LaZrNi8B2 (P6/mmm, no. 191), V_B[0], cell size N_atoms = 36 by rMS-RPBEl → DOS near EF (about ±0.4 eV) 0.628 states/eV per atom
Nb2PdS4 (P-1) by PBEsol → DOS near EF (about ±0.4 eV) 0.531 states/eV per atom
Ca4Zn3In (Fmmm, no. 69) by WC → DOS near EF (about ±0.4 eV) 0.586 states/eV per atom
LaCr2Si2C (P4/mmm), neutral O interstitial, 24-atom cell by PBEsol → DOS near EF (about ±0.4 eV) 0.675 states/eV per atom, spin polarization ratio near the Fermi energy 7.48 %, total spin moment per cell 3.044 Bohr magnetons, highest spin magnetic moment among all atomic sites 0.503 Bohr magnetons
Ru6IrAg (P4/mmm), neutral Ag vacancy, 32-atom cell by r2SCAN+rVV10 → DOS near EF (about ±0.4 eV) 1.198 states/eV per atom
MgAg6Bi (P-6m2, no. 187), In_Mg, 1 out of 6 by PBEsol → DOS near EF (about ±0.4 eV) 0.318 states/eV per atom
La6AuGa (C2/m, no. 12) by HISS → DOS near EF (about ±0.4 eV) 0.736 states/eV per atom
Sc6ZnSe5 (C2/m, no. 12) by PBEsol → DOS near EF (about ±0.4 eV) 0.443 states/eV per atom